Simulation summary

r²SCAN + T-matrix and Boltzmann transport run on Ga1 In1 O4 Zn1 (R3m), nitrogen substituting for oxygen, ordered model, (3 Ga + 1 Zn)-coordinated O site, neutral, 1 unpaired electron, 1e20 defects/cm³ (remark: this method missed its lab check; leaves out scattering by the defect's spin or reorientation; the real, disordered material conducts heat much less well) finished: mean phonon-defect scattering rate from the mass change alone (0.5 THz) = 4.6e-06 ns⁻¹, mean phonon-defect scattering rate from the mass change alone (1 THz) = 7e-05 ns⁻¹, mean phonon-defect scattering rate from the mass change alone (1.5 THz) = 0.00035 ns⁻¹, mean phonon-defect scattering rate from the mass change alone (2 THz) = 0.00095 ns⁻¹, mean phonon-defect scattering rate from the mass change alone (3 THz) = 0.0047 ns⁻¹, mean phonon-defect scattering rate from the mass change alone (4 THz) = 0.011 ns⁻¹
r2SCAN run on monoclinic HfO2 (P21/c), carbon interstitial, net spin 0 μB at charge 0 and 1 μB at charge -1, in a metastable form at charge 0 (remark: one charge is never the lowest (negative U); the host also self-traps holes; such values missed their lab check) finished: emission width at 0 K (hole capture at charge -1) = 0.55 eV
r²SCAN+rVV10 run on dried amorphous SiO2, with strained, exposed Si and 1.4 free OH per nm², reaction O-H* + SiMe3(NMe2) → O-SiMe3* + HNMe2 (first ligand exchange), 1.45 nm² cell (remark: this method missed its lab check on barriers; one patch of a glass that a learned potential made) finished: transition-state energy (relative to the separated reactants) = -0.43 eV, reverse barrier (from the adsorbed products) = 1.09 eV
B3LYP-D4/C-PCM run on aqueous Ge(OH)3-H + OH⁻ reaction (Ge-H bond broken), 3 further explicit waters, etchant at 1 mol/L, associative path (remark: this method missed its lab check; ωB97M-V's barriers for Ge and SiGe are far above those from measured etch rates) finished: Gibbs energy rise at 25 °C (between the two points that set ωB97M-V's barrier) = 108.9 kJ/mol
r²SCAN+rVV10 run on P21/c HfO2 with 6.25% of the cations replaced by Ce, clamped to the polar phase's (001) plane at +2% biaxial strain, in its own lowest orientation, one quasi-random Hf30Ce2O64 cell finished: effective coordination number of Ce = 6.6, mean bond length of Ce = 2.244 Å, effective coordination number of Hf = 6.7, mean bond length of Hf = 2.127 Å, effective coordination number of O = 3.4, mean bond length of O = 2.135 Å
r2SCAN run on 4H-SiC (P63mc), B on C's site next to F on C's site, 4H polytype, charge +2, on the C site with 4 Si at 1.89 Å and the C site with 4 Si at 1.88 to 1.90 Å finished: Bader charge of Si (one atom 1.4 Å from the defect's centre) = 2.40 e, Bader charge of Si (mean over 2 atoms 2.6 Å from the defect's centre, the lower in value of 2 sorts there) = 2.60 e, Bader charge of Si (mean over 2 atoms 2.6 Å from the defect's centre, the higher in value of 2 sorts there) = 2.67 e, Bader charge of C (mean over 2 atoms 2.7 Å from the defect's centre) = -2.73 e, Bader charge of Si (one atom 3.3 Å from the defect's centre) = 2.81 e, Bader charge of C (mean over 2 atoms 3.4 Å from the defect's centre) = -2.72 e
rev-vdW-DF2 run on adsorbed atomic H on (111)-oriented rhodium precovered with 2.5 × 10¹⁴ EtCp ligands/cm², 1.57 nm² cell (remark: this method missed its lab check on clean surfaces) finished: formation energy (against H2(g)) = -0.41 eV
a collision-limit estimate on r²SCAN-D4//PBE0-D3(BJ) with Lindemann falloff run on gas-phase reaction WOF2 → WOF + F (remark: not checked against measurements; the products need a change of spin) finished: log10 of an upper bound on the rate constant in s⁻¹ (300 °C, in 100 Pa of N2) = -39.3
r²SCAN ΔSCF on r²SCAN+rVV10 geometries run on fluorinated anatase TiO2(001), with 4.7 terminal F per nm², surface Ti atom (bonded to 5 O; 1.6 Å below the surface's top heavy atom; one of 3 alike) (remark: its lab check passed, but had no case like this; the real surface's full reconstruction is left out; its calibration, in a metal, may not carry over; less sure for a transition metal in a compound) finished: core-level Ti 2p3/2 binding energy (from the vacuum level, calibrated to one measured line) = 464.19 eV
RPBE on r²SCAN geometries run on Cu (Fm-3m), Ca on Cu's site at the top of the slip by 1/2[1-10] on (110) (remark: not checked against measurements) finished: segregation energy (on the site nearest the fault plane, negative if bound) = -0.554 eV
RPBE on rescaled r²SCAN geometries run on WC (P-6m2), free-standing 0.71 nm thick (0001) film, 5 atomic layers, both faces W-terminated, 300 K, current along [1-100] (remark: not checked against measurements) finished: ballistic conductance per width (Fermi level shifted by -0.2 eV) = 5.76 G₀/nm, ballistic conductance per width (Fermi level shifted by -0.1 eV) = 5.40 G₀/nm, ballistic conductance per width (Fermi level shifted by +0.1 eV) = 4.81 G₀/nm, ballistic conductance per width (Fermi level shifted by +0.2 eV) = 4.53 G₀/nm
PBEsol run on N1 Ta2 (P-3m1), randomly placed S atoms on N sites, 12.1 per 100 lattice sites, or 36% of the N sites finished: typical distance from S to the nearest S = 3.06 Å, typical distance from S to the nearest N = 3.19 Å, typical distance from S to the nearest Ta = 2.37 Å, typical distance from N to the nearest N = 3.10 Å, typical distance from N to the nearest Ta = 2.16 Å, typical distance from Ta to the nearest Ta = 2.86 Å
HSE06 on r²SCAN geometries run on amorphous In-Ga-Zn oxide (In:Ga:Zn = 1:4:1), O atom (bonded to 3 Ga; 2.84 Å from the defect) at interstitial H (charge +1; as a hydroxyl; nearest metals Ga at 2.4 Å, Ga at 2.5 Å, Ga at 2.6 Å, Ga at 2.6 Å and In at 2.7 Å) (remark: such values missed their lab check; a learned potential made the glass) finished: quadrupole coupling C_Q of ¹⁷O = 4.64 MHz
harmonic transition-state theory on r²SCAN+rVV10//rev-vdW-DF2 run on CH3NH2(ads) → CH3(ads) + NH2(ads) on mixed-terminated (Co/Si) CoSi2(110) (remark: the same calculation in rev-vdW-DF2 missed its lab check on barriers) finished: log10 of the forward rate constant in s⁻¹ (200 °C) = -6.5, log10 of the forward rate constant in s⁻¹ (300 °C) = -3.1, log10 of the forward rate constant in s⁻¹ (400 °C) = -0.7, log10 of the backward rate constant in s⁻¹ (300 °C, per site at unit coverages) = -11.4, log10 of the reaction probability per collision from the gas (300 °C) = -8.9
r2SCAN run on wurtzite AlN with Y on 16.7% of the cation sites, (0001) film at +1% biaxial strain, one quasi-random Al40Y8N48 cell, single domain (remark: not checked against measurements) finished: piezoelectric constant e33 = 1.92 C/m², piezoelectric constant e31 = -0.65 C/m², piezoelectric constant e15 = -0.30 C/m², piezoelectric constant e31,f of a clamped film = -1.44 C/m²
HSE06 run on face-centered cubic Li, r2SCAN structure finished: ballistic conductance per area (across the (001) plane) = 0.752 ×10¹⁵ S/m², ballistic conductance per area (across the (110) plane) = 0.795 ×10¹⁵ S/m², ballistic conductance per area (across the (111) plane) = 0.780 ×10¹⁵ S/m²
r2SCAN run on ruthenium interstitial in amorphous hydrogenated silicon, 10 at.% hydrogen, charge +2, Fermi level at mid-gap, mean over cells' lowest sites (remark: not checked against measurements; a learned potential made the glass; charge or spin leaves the guest in some cells; the glass settled further in some cells) finished: solution energy (against bulk Ru) = 0.57 eV, solution energy (against a free Ru atom) = -5.70 eV
r2SCAN run on amorphous In-Zn oxide (In:Zn = 1:2), O atom (bonded to 2 In and 2 Zn; 2.92 Å from the defect) at an O vacancy holding two H (charge +2; as one H on metal and a hydroxyl; the missing O was bonded to 2 In and 2 Zn; nearest metals Zn at 2.0 Å, In at 2.1 Å, In at 2.6 Å, Zn at 3.0 Å and Zn at 3.0 Å) (remark: not checked against measurements; a learned potential made the glass; without the cell's charged background, about 0.2 eV higher per unit of positive charge; with the core hole its sign may differ) finished: initial-state O 1s binding-energy shift (relative to its element's mean in the defect-free film) = 0.14 eV, initial-state O 1s binding-energy shift (relative to the same atom without the defect) = 0.04 eV
RPBE + defect scattering theory run on Si1 Zr1 (Cmcm), off-center O on Si's site (remark: not checked against measurements) finished: residual resistivity in the dilute limit (averaged over directions) = 30.4 μΩ cm per at.%
r²SCAN+rVV10 run on slab model of the monoclinic ZrO2 (-101) surface (P21/c, free-standing, 8 cation layers), with 1 × (O replaced by 2 Cl) on each face per 35 Å² cell (remark: not checked against measurements; the k-mesh can miss a band edge) finished: electron affinity (from the bulk band edge, mean of both faces) = 4.86 eV
DD-PBE0 on HSE06 geometries run on Hf1 O4 Si1 (I41/amd), hydrogen interstitial complexed with a hafnium vacancy, charge 0, spin 1/2, about C1 symmetry, nucleus: Hf with 8 O at 2.11 to 2.26 Å, 4.59 Å from the atom with the most spin (remark: this charge is never the stable one; the isotropic part lacks core polarization) finished: isotropic ¹⁷⁷Hf hyperfine coupling a = -1.41 MHz, axial ¹⁷⁷Hf hyperfine coupling b (A∥ = a + 2b) = -0.06 MHz
r²SCAN+rVV10//rev-vdW-DF2 run on CH2CH(CH)O* + O* → CH2CH(C)O* + OH* on Mo(111) (remark: not checked against measurements) finished: reaction energy (each species adsorbed separately) = -0.15 eV
HSE06-D3(BJ)//r²SCAN+rVV10 run on (010) surface of fluorinated β-Ga2O3, 11.6 F atoms/nm², reaction Ga* + F* + Hhfac(g) → Ga(hfac)* + HF(g) at a top Ga atom (originally bonded to 3 F and 2 O), 1.37 nm² cell (remark: not checked against measurements; a state may be metastable; the surface is metastable, as it has a lower form) finished: reaction energy of the ligand's uptake = -0.59 eV
HISS run on N_O in amorphous Ga-Zn oxide (Ga:Zn = 1:2), at an O site originally bonded to Ga at 1.85 Å, Zn at 1.97 Å, Zn at 2.02 Å, Zn at 2.12 Å, Fermi level at the conduction band minimum, against ½N2 and ½O2 (remark: a learned potential made the glass; not checked against measurements, and a related check on crystals missed; one site in one model) finished: formation energy (charge +1) = 7.17 eV, formation energy (charge -1) = 3.97 eV